Relaxed structures from a DFT study of an As vacancy near the interface of Al2O3 on In0.5Ga0.5As(110)

They can include metastable forms and reference structures, such as a clean host or a free molecule. Learned potentials proposed many of the starting structures, and made any amorphous part.

A periodic cell (Al120As107Ga60H8In48O180, charge -1), relaxed in HSE06:
523
Lattice="11.849 12.4576 0 -11.849 12.4576 0 0.4713 -0.3127 30.4117" pbc="T T T"
As 1.641 4.084 0.175
As 1.63 8.183 0.218
As 7.374 8.231 0.186
As -4.481 8.25 0.198
As 1.65 16.544 0.176
As 1.642 20.641 0.195
As -10.231 12.377 0.336
As 1.649 12.389 0.313
As -4.022 16.581 0.447
As 7.818 16.582 0.415
Ga 3.096 6.138 0.513
Ga 3.107 18.598 0.499
Ga 9.084 14.348 0.635
Ga -2.753 14.356 0.649
Ga -2.944 6.441 0.674
Ga -2.898 10.025 0.738
Ga 8.955 10.011 0.708
Ga -2.928 18.89 0.669
Ga 2.752 10.246 0.84
As -4.087 12.271 0.845
As 7.754 12.259 0.824
Ga -9.122 10.249 0.865
Ga -9.112 14.496 0.893
Ga 2.752 14.505 0.901
H -3.272 12.289 2.125
H 8.574 12.271 2.1
In 0.222 4.082 2.384
In 0.237 16.542 2.389
In 0.283 20.627 2.44
In -5.778 8.169 2.486
In 0.278 8.176 2.463
In 6.078 8.156 2.479
In -11.682 12.308 2.522
In 0.183 12.316 2.501
In -5.729 16.569 2.511
In 6.13 16.572 2.499
As -1.361 1.983 2.639
As 4.447 6.115 2.603
As -1.406 6.156 2.574
As -7.433 10.209 2.639
As 4.424 10.202 2.634
As -1.347 14.445 2.647
As -7.391 14.522 2.638
As 4.474 14.521 2.641
As -1.399 18.61 2.576
As 4.456 18.574 2.59
As -1.397 22.648 2.639
As -1.39 10.204 2.657
In 5.858 12.343 2.711
In -6 12.351 2.71
As 1.686 4.051 4.603
Ga -2.811 6.121 4.65
As -4.215 8.178 4.606
As 1.738 8.154 4.642
As 7.629 8.164 4.61
As 1.73 12.332 4.638
As -4.192 16.491 4.636
As 1.699 16.507 4.606
As 7.668 16.492 4.626
As 1.742 20.605 4.62
Ga 3.126 6.084 4.682
Ga -8.782 10.24 4.722
Ga 3.077 10.238 4.72
Ga 8.998 10.235 4.66
Ga -2.85 10.251 4.673
As -10.134 12.33 4.655
As -4.249 12.336 4.685
As 7.605 12.326 4.689
Ga -8.789 14.44 4.713
Ga -2.841 14.408 4.67
Ga 3.075 14.441 4.717
Ga 9.008 14.402 4.672
Ga 3.138 18.539 4.67
Ga -2.809 18.567 4.658
In 0.102 4.009 6.697
As -1.481 6.093 6.737
In 6.051 8.145 6.718
In -5.798 8.154 6.707
In 0.11 8.17 6.695
As -1.48 10.256 6.728
In 0.126 12.329 6.714
As -1.485 14.392 6.749
In -5.796 16.466 6.731
In 0.126 16.461 6.708
In 6.08 16.459 6.729
As 4.477 18.522 6.737
In 0.107 20.607 6.664
As -1.481 22.693 6.71
In 0.111 24.773 6.732
As -1.491 1.93 6.758
As 4.449 6.075 6.759
As -7.386 10.239 6.753
As 4.468 10.237 6.757
In -5.814 12.332 6.79
In 6.05 12.324 6.806
As -7.418 14.405 6.777
As 4.454 14.401 6.778
As -1.482 18.532 6.75
As 1.72 20.58 8.72
As 1.66 3.991 8.809
Ga -2.852 6.072 8.818
Ga 3.037 6.065 8.803
As 7.632 8.145 8.805
As -4.216 8.152 8.795
As 1.693 8.162 8.782
Ga -8.786 10.216 8.799
Ga -2.86 10.239 8.791
Ga 3.08 10.234 8.81
Ga 9.004 10.223 8.786
As -10.168 12.29 8.824
As 1.701 12.306 8.809
Ga -8.816 14.375 8.844
Ga -2.856 14.381 8.84
As -4.233 16.448 8.832
As 1.698 16.43 8.818
As 7.637 16.448 8.84
Ga -2.852 18.523 8.844
Ga 3.077 18.503 8.78
As -4.231 12.315 8.863
As 7.646 12.304 8.871
Ga 3.098 14.364 8.869
Ga 9.016 14.375 8.873
As 4.417 6.052 10.847
As -7.41 10.213 10.847
As 4.433 18.509 10.843
In 0.143 20.59 10.794
As -1.479 22.64 10.819
In 0.087 3.955 10.92
As -1.489 6.054 10.893
In -5.834 8.127 10.865
In 6.014 8.124 10.876
In 0.087 8.154 10.858
As -1.517 10.235 10.854
As 4.476 10.235 10.854
In -5.869 12.32 10.922
In 0.097 12.31 10.889
As 4.497 14.311 10.948
As -7.493 14.361 10.941
As -1.521 14.375 10.934
In -5.871 16.413 10.893
In 6.036 16.426 10.933
In 0.078 16.454 10.9
As -1.517 18.529 10.934
In 0.123 24.719 10.944
As -1.501 1.881 10.979
In 6.168 12.242 11.045
Ga -2.897 6.012 12.945
Ga 3.055 6.055 12.903
As 1.716 8.152 12.9
Ga -8.786 10.221 12.899
Ga -2.987 10.239 12.856
Ga 3.116 10.222 12.907
As 1.726 12.292 12.946
Ga 3.031 18.566 12.878
As 1.638 20.639 12.925
As 1.703 3.975 12.993
As 7.528 8.034 12.999
As -4.263 8.094 12.956
Ga 9.288 9.819 13.048
As -4.348 12.309 13.044
Ga -2.938 14.343 13.007
Ga 3.085 14.387 12.995
As -4.35 16.386 13.02
As 1.71 16.466 12.954
Ga -2.968 18.428 13.002
As 7.816 12.084 13.126
As -10.227 12.224 13.094
Ga -8.855 14.301 13.057
Ga 9 14.283 13.121
As 7.595 16.389 13.051
In -0.487 21.109 14.553
As -1.589 10.228 14.829
In 0.01 8.195 14.878
In -0.033 12.31 14.88
As -1.484 6.047 14.977
As 4.277 6.043 15.045
As -7.316 10.245 14.955
As 4.48 10.27 14.969
As -1.456 14.459 15.008
In 0.091 16.55 15.011
As -1.526 18.618 14.995
As 4.306 18.556 14.988
In -0.291 24.187 15.003
As -1.256 1.789 15.066
In 0.124 3.985 15.074
In -5.854 8.098 15.051
In 5.907 8.091 15.073
As 4.445 14.398 15.104
In 6.166 12.338 15.179
As -7.488 14.354 15.192
In -5.924 16.441 15.154
In 5.976 16.497 15.154
In -5.695 12.355 15.358
Ga -9.047 9.906 16.634
Ga 2.406 18.862 16.593
Ga 2.548 6.413 16.798
Ga 2.83 10.132 16.777
As 0.925 20.837 16.776
Ga -2.898 10.247 16.906
As -10.083 12.183 16.899
As 1.612 12.326 16.911
Ga 2.784 14.484 16.946
Ga -2.902 5.947 16.992
As 7.919 16.183 16.985
As -4.044 16.254 17.036
Ga -2.898 18.426 17.032
As 1.155 8.35 17.134
Ga -9.079 14.469 17.103
As -4.259 8.039 17.167
As 7.444 7.954 17.238
Ga 9.618 13.91 17.304
Ga -2.29 14.198 17.35
As 1.4 16.668 17.281
As 1.355 4.154 17.403
As -4.052 12.388 17.427
As 7.61 12.488 17.391
Ga 8.487 10.236 17.483
H -8.414 9.387 18.123
H 3.676 10.038 18.125
Al -0.258 23.612 18.131
O 3.376 19.158 18.216
O -1.552 22.373 18.175
O -1.479 10.045 18.275
H 7.187 16.336 18.312
H -4.882 16.416 18.298
O 3.507 6.686 18.393
O 10.73 12.64 18.531
O -1.147 15.349 18.478
O 3.38 14.008 18.82
O -1.937 5.409 18.905
O -8.397 13.909 18.912
O -1.979 18.059 18.888
O -1.314 2.591 18.983
O -1.361 13.005 18.977
O 4.935 16.609 19.033
Al -0.652 4.209 19.093
Al -0.595 16.959 19.111
Al -0.836 11.409 19.185
Al 2.105 12.717 19.25
Al -9.572 12.505 19.25
O -7.202 16.729 19.28
Al 3.758 17.857 19.313
Al 3.841 20.481 19.309
Al 3.891 7.955 19.542
O -6.588 9.115 19.54
O 8.035 9.99 19.498
Al -4.768 8.497 19.589
O 5.224 9.123 19.608
O 0.811 23.486 19.553
Al 3.289 5.435 19.691
Al 7.048 8.5 19.676
Al -2.05 9.164 19.721
O -3.758 9.922 19.689
Al -0.569 1.232 19.816
O -3.01 7.71 19.814
O 0.814 11.316 19.758
Al -2.005 21.695 19.765
Al -0.696 14.346 19.947
Al 4.001 15.242 19.912
Al -7.913 15.215 20.014
O -3.064 20.281 19.993
O 6.294 11.618 20.094
O -5.568 11.655 20.063
O -8.596 11.218 20.203
O 3.254 11.473 20.246
O 1.104 13.93 20.229
O 2.769 16.644 20.176
O 1.184 1.141 20.26
O 2.505 3.858 20.33
Al -2.859 6.084 20.254
O 2.41 8.65 20.318
O 5.944 14.836 20.323
O -5.94 14.876 20.293
Al -5.781 16.63 20.319
Al 6.218 16.563 20.264
Al -2.939 18.603 20.279
O 4.579 19.11 20.292
O 2.288 20.808 20.295
O 1.597 6.088 20.39
Al -6.92 10.633 20.368
Al 4.869 10.7 20.369
O 0.646 18.195 20.368
O -4.525 5.465 20.48
O -4.619 17.981 20.5
Al 1.883 22.526 20.481
O 4.383 6.639 20.626
Al 1.952 10.315 20.568
O -0.487 8.609 20.667
O -1.736 10.807 20.741
Al -3.768 11.279 20.732
Al 6.375 13.22 20.698
Al -5.528 13.261 20.698
O -0.91 16.114 20.749
O -0.512 21.056 20.66
Al 8.146 11.212 20.772
O -0.359 4.283 20.897
Al 1.007 7.619 20.935
O 9.912 10.67 20.903
Al 0.796 19.878 20.869
O 8.117 13.043 21.013
O -3.793 13.074 21.06
O -5.097 8 21.358
O 6.653 8.023 21.436
Al 1.626 17.121 21.434
Al 1.415 4.617 21.513
Al -5.954 6.412 21.478
Al 5.833 6.403 21.62
O 10.747 13.597 21.56
O 3.561 14.655 21.587
O -1.184 13.689 21.653
O -8.248 14.58 21.704
Al 1.9 1.819 21.751
Al 1.872 14.301 21.761
O 5.373 17.044 21.779
O -2.082 6.049 21.91
O -6.477 17.022 21.92
O -2.067 18.444 21.874
Al -0.643 10.014 21.958
Al -0.672 22.465 21.959
O -6.812 10.236 22.119
O 4.939 10.3 22.147
O -6.499 12.944 22.089
O 5.35 12.983 22.067
Al 9.103 13.916 22.131
O 1.207 22.493 22.115
O 1.214 10.029 22.155
Al -2.834 13.921 22.214
Al -1.655 16.721 22.235
Al -1.512 4.376 22.251
O 7.674 10.544 22.396
O -4.063 10.552 22.375
O -2.928 3.213 22.502
Al -5.334 9.289 22.529
O 1.162 15.712 22.494
O 1.105 3.101 22.597
Al 6.387 9.32 22.585
O -3.092 15.645 22.614
O 2.595 17.966 22.641
O 0.58 7.124 22.688
O 0.56 19.565 22.679
O 2.497 5.33 22.83
O 1.417 13.008 22.905
Al 4.843 14.534 22.9
Al -0.291 0.458 23.016
Al -1.199 7.234 23.001
Al -0.375 12.933 23.022
O -10.36 12.967 22.951
Al -6.991 14.479 23.018
Al -1.222 19.661 22.989
O 5.148 19.122 23.052
O 5.153 6.606 23.224
O -1.407 8.954 23.168
Al -7.032 11.669 23.231
Al 4.287 17.555 23.221
O -1.382 21.386 23.203
Al 4.239 5.042 23.331
O -0.79 11.299 23.29
O 11.073 11.304 23.295
Al 4.791 11.747 23.253
O 8.947 12.977 23.629
O -0.642 4.492 23.744
Al 1.972 9.718 23.72
O -2.897 12.947 23.694
O -0.702 16.888 23.693
Al 1.983 22.192 23.675
O 2.875 8.221 23.841
O 6.523 14.593 23.802
O 2.886 20.693 23.788
Al 1.949 6.63 23.937
Al -3.867 11.436 23.937
Al 7.973 11.458 23.916
O -5.369 14.476 23.923
Al 1.958 19.133 23.868
Al 7.74 15.875 24.007
O 4.293 15.951 23.967
O -5.671 8.737 24.144
O -8.6 10.932 24.112
O 3.159 11.014 24.122
O 4.079 13.305 24.06
Al -4.216 15.801 24.119
O -7.543 15.906 24.086
O 6.089 8.784 24.209
O -5.559 11.72 24.213
O 6.286 11.841 24.226
O -7.705 13.218 24.16
O -0.651 1.599 24.301
Al 0.512 3.018 24.318
O -0.658 14.063 24.335
Al 0.482 15.489 24.259
Al 4.532 20.152 24.334
Al 4.495 7.665 24.443
Al 2.36 13.015 24.435
Al -9.449 13.058 24.479
O -1.675 6.795 24.639
Al -1.114 10.097 24.59
O 7.079 17.322 24.556
O -1.718 19.198 24.607
Al -1.097 22.557 24.585
O -4.838 17.265 24.663
O 3.597 18.529 24.828
O 3.557 6.071 24.944
O 0.706 9.737 24.915
O -2.959 10.33 24.946
O 8.894 10.38 24.941
O 2.068 14.707 24.908
O 0.736 22.215 24.894
O 2.096 2.251 25.014
Al 6.198 13.375 25.153
Al -2.317 13.775 25.216
Al 9.554 13.791 25.167
Al -0.599 17.829 25.234
Al -0.577 5.398 25.288
Al -5.816 13.175 25.271
O 8.898 15.444 25.282
O 0.915 6.459 25.431
O -2.993 15.409 25.354
O 0.922 18.89 25.359
Al 3.705 15.258 25.477
Al -8.132 15.288 25.615
O 0.263 16.331 25.817
O 0.259 3.872 25.872
Al -5.282 8.529 25.867
Al 6.542 8.522 25.913
Al -8.503 11.034 25.944
O 7.82 13.054 25.905
Al 3.277 11.035 25.974
O -9.754 12.278 26.028
O 2.049 12.305 26.023
O -4.103 12.966 25.958
O -4.294 7.053 26.065
O -7.018 8.2 26.062
O -4.317 19.497 26.08
Al -2.566 19.504 26.14
Al -2.547 7.08 26.157
O 4.824 8.156 26.163
O 5.059 14.278 26.241
Al 6.907 17.799 26.207
O 4.886 11.29 26.307
O -6.912 11.479 26.316
Al -4.978 17.789 26.291
O -1.069 10.338 26.372
O -6.822 14.275 26.357
O -1.052 22.77 26.365
Al 3.8 18.084 26.548
Al 3.787 5.651 26.664
O 3.018 16.456 26.658
O -1.624 18.128 26.739
Al 0.685 22.422 26.749
O 3.006 4.023 26.772
O -1.639 5.685 26.763
O 2.501 9.716 26.844
Al 0.649 9.963 26.78
Al -2.854 10.128 26.773
Al 9.004 10.113 26.759
O 10.146 13.934 26.82
O 2.545 22.18 26.806
O -4.696 9.839 26.891
O 7.167 9.823 26.919
O -1.728 13.894 26.865
O 5.399 17.891 26.936
O 5.382 5.427 27.058
Al 9.033 15.536 27.102
Al 1.212 19.29 27.11
Al 1.2 6.855 27.179
Al -2.846 15.528 27.153
Al 1.351 16.143 27.195
Al 1.335 3.694 27.267
O -2.392 8.407 27.298
O -2.376 20.841 27.263
O 7.754 16.774 27.418
O 2.934 19.424 27.381
O 2.913 6.993 27.482
Al 3.75 8.6 27.541
O -4.103 16.779 27.492
Al 3.767 21.029 27.468
O 0.3 8.304 27.608
O 0.335 20.747 27.565
Al -6.075 10.739 27.675
Al 5.759 10.714 27.683
Al -3.915 12.816 27.718
Al 7.951 12.827 27.674
O 0.963 1.995 27.821
Al -10.065 12.802 27.788
Al 1.773 12.814 27.787
O 0.963 14.467 27.799
O 9.1 11.5 27.929
O 0.78 17.737 27.915
O 0.522 23.94 27.933
O 0.754 5.297 27.966
O -2.761 11.488 27.975
O 0.507 11.495 27.952
Al 4.985 13.679 27.997
Al -6.876 13.669 28.093
Al -0.748 1.879 28.223
O 6.305 12.352 28.195
O 3.412 13.047 28.198
Al -0.743 14.338 28.232
O 8.096 14.468 28.229
O -1.427 3.532 28.301
Al -0.982 5.234 28.348
O -5.547 12.338 28.293
O -8.451 13.034 28.284
O -3.776 14.459 28.271
O -1.425 15.987 28.302
Al -0.956 17.685 28.321
O -7.07 9.556 28.446
O 4.774 9.563 28.535
Al -1.187 8.275 28.636
Al -1.158 20.719 28.592
Al -1.115 11.504 28.782
Al 10.743 11.493 28.751
Al 6.99 15.786 28.795
O 5.47 15.041 28.922
Al -4.874 15.778 28.855
O -6.387 15.023 29.031
O -1.309 19.072 29.328
O -1.337 6.621 29.355
O -1.26 9.838 29.498
O -1.137 13.193 29.495
O 10.7 13.177 29.469
O -1.262 22.282 29.457
H 4.639 5.831 29.773
H 4.645 18.284 29.751
